Calculated properties

At the HSE06+D3(BJ) level, TaSnSSe3 [P3m1, No. 156] shows an elastic stiffness c33 of 57.97 GPa, an elastic stiffness c44 of 17.50 GPa and a VRH Poisson's ratio of 0.239.
According to DFT (PBEsol), In3Al2P3As2 [R3m, No. 160] has an elastic stiffness c13 of 38.47 GPa, an elastic stiffness c33 of 131.9 GPa, an elastic stiffness c44 of 29.66 GPa, a VRH Poisson's ratio of 0.287, a theoretical Vickers hardness (Hv, empirical model) of 5.159 GPa and a polycrystalline longitudinal sound velocity of 5.111 km s⁻¹.
At the DFT (PBEsol) level, YSc2Al3N6 [P3m1, No. 156] shows an elastic stiffness c44 of 147.4 GPa, a VRH Poisson's ratio of 0.225, a polycrystalline longitudinal sound velocity of 9.429 km s⁻¹, a transverse sound velocity vt of the polycrystalline aggregate of 5.616 km s⁻¹ and a Debye temperature from elastic constants of 852.0 K.
At the r2SCAN meta-GGA level, MnFeAl [P4/nmm] (remark: doubtful: it relaxed to a cell whose proportions differ from the given one's by over 8%) shows a calculated band gap of 0.00 eV.
At the HSEsol level, LuZr4 [I4/m, No. 87] shows a D(E) averaged from about 0.2 eV below to about 0.2 eV above EF of 1.144 states/eV per atom.
At the DFT-LDA level, YTiN2 [R-3m, No. 166] shows a heat of formation of -2.04 eV/atom.
According to HSE06 hybrid DFT, WNb3Se4Te4 [P3m1, No. 156] (remark: doubtful: it includes the strain energy of another functional's geometry) has a heat of formation of -0.62 eV/atom.
According to AM05+U, LaNi2P2 [I4/mmm] has a D(E) averaged from about 0.4 eV below to about 0.4 eV above EF of 0.430 states/eV per atom.